{"compound": "Bi2Pt2O7", "space_group": "Fd-3m", "method": "r2SCAN meta-GGA", "nearest neighbours (Pt–O) [Å]": 2.03, "nearest neighbours (Bi–O) [Å]": 2.26}
{"compound": "Rb2NaTiF6", "space_group": "Immm", "method": "r2SCAN+U", "nearest neighbours (Ti–F) [Å]": 1.97, "nearest neighbours (Na–F) [Å]": 2.27, "nearest neighbours (Rb–F) [Å]": 2.97}
{"compound": "orthorhombic AgSCN", "space_group": "Pnnm", "method": "r2SCAN meta-GGA", "nearest neighbours (C–N) [Å]": 1.17, "nearest neighbours (C–S) [Å]": 1.65, "nearest neighbours (Ag–N) [Å]": 2.19}
{"compound": "Sr2CaP2", "space_group": "Cmc21", "method": "r2SCAN+rVV10", "nearest neighbours (Ca–P) [Å]": 2.76, "nearest neighbours (Sr–P) [Å]": 3.04}
{"compound": "Mg2Ga2S5", "space_group": "P-3m1", "method": "r2SCAN+rVV10", "nearest neighbours (Ga–S) [Å]": 2.18, "nearest neighbours (Mg–S) [Å]": 2.52}
{"compound": "PrBi2O4I", "space_group": "P4/mmm", "method": "r2SCAN meta-GGA", "nearest neighbours (Bi–O) [Å]": 2.26, "nearest neighbours (Pr–O) [Å]": 2.49, "nearest neighbours (Bi–I) [Å]": 3.67}
{"compound": "SrIn2F8", "space_group": "C2/m", "method": "r2SCAN meta-GGA", "nearest neighbours (In–F) [Å]": 2.16, "nearest neighbours (Sr–F) [Å]": 2.53}
{"compound": "SnVO4", "space_group": "I41md", "method": "r2SCAN+U", "nearest neighbours (V–O) [Å]": 1.92, "nearest neighbours (Sn–O) [Å]": 2.02}
{"compound": "Ca2NI", "space_group": "P6_3/mmc, #194", "method": "r2SCAN meta-GGA", "nearest neighbours (Ca–N) [Å]": 2.50, "nearest neighbours (Ca–I) [Å]": 3.28}
{"compound": "MoAl5", "space_group": "P6322", "method": "r2SCAN meta-GGA", "nearest neighbours (Al–Al) [Å]": 2.74, "nearest neighbours (Mo–Al) [Å]": 2.74}
{"compound": "Sr2SnS3F2", "space_group": "Pnma", "method": "r2SCAN meta-GGA", "nearest neighbours (Sn–S) [Å]": 2.35, "nearest neighbours (Sr–F) [Å]": 2.52}
{"compound": "K3Y(BO3)2", "space_group": "Pnnm", "method": "r2SCAN meta-GGA", "nearest neighbours (B–O) [Å]": 1.38, "nearest neighbours (Y–O) [Å]": 2.25, "nearest neighbours (K–O) [Å]": 2.73}
{"compound": "TmRbO2", "space_group": "R-3m, #166", "method": "r2SCAN meta-GGA", "nearest neighbours (Tm–O) [Å]": 2.27, "nearest neighbours (Rb–O) [Å]": 2.89}
{"compound": "LaTmO3", "space_group": "Pnma", "method": "r2SCAN meta-GGA", "nearest neighbours (Tm–O) [Å]": 2.20, "nearest neighbours (La–O) [Å]": 2.37}
{"compound": "In5As3Se3", "space_group": "Pmm2, #25", "method": "r2SCAN+rVV10", "nearest neighbours (In–Se) [Å]": 2.53, "nearest neighbours (In–As) [Å]": 2.61}
{"compound": "InYBa2Se5", "space_group": "Cmc2_1, #36", "method": "r2SCAN+rVV10", "nearest neighbours (In–Se) [Å]": 2.52, "nearest neighbours (Y–Se) [Å]": 2.76, "nearest neighbours (Ba–Se) [Å]": 3.26}
{"compound": "Pb7Cl2F12", "space_group": "P-6, #174", "method": "r2SCAN meta-GGA", "nearest neighbours (Pb–F) [Å]": 2.41, "nearest neighbours (Pb–Cl) [Å]": 3.16}
{"compound": "Mg2Ge2As3P", "space_group": "C2, #5", "method": "r2SCAN meta-GGA", "nearest neighbours (Ge–P) [Å]": 2.34, "nearest neighbours (Ge–As) [Å]": 2.43, "nearest neighbours (Mg–P) [Å]": 2.55}
{"compound": "Fe2Sr3O5", "space_group": "Cmmm, #65", "method": "r2SCAN+U", "nearest neighbours (Fe–O) [Å]": 1.99, "nearest neighbours (Sr–O) [Å]": 2.55}
{"compound": "Al3CrO6", "space_group": "Pc", "method": "r2SCAN+U", "nearest neighbours (Al–O) [Å]": 1.84, "nearest neighbours (Cr–O) [Å]": 1.95}
{"compound": "V2NbO6", "space_group": "P1, #1", "method": "r2SCAN+U", "nearest neighbours (V–O) [Å]": 1.72, "nearest neighbours (Nb–O) [Å]": 1.82}
{"compound": "CdGaSbSe", "space_group": "R3m", "method": "r2SCAN+rVV10", "nearest neighbours (Ga–Se) [Å]": 2.46, "nearest neighbours (Ga–Sb) [Å]": 2.63, "nearest neighbours (Cd–Se) [Å]": 2.68}
{"compound": "fergusonite-type TaEuO4", "method": "r2SCAN meta-GGA", "nearest neighbours (Ta–O) [Å]": 1.86, "nearest neighbours (Eu–O) [Å]": 2.35}
{"compound": "VCuO4", "space_group": "Imma, #74", "method": "r2SCAN+rVV10", "nearest neighbours (V–O) [Å]": 1.66, "nearest neighbours (Cu–O) [Å]": 1.83}